r2SCAN+rVV10 predicts that HfSn3S6 in R3m has a volume of 23.6 Å³/atom.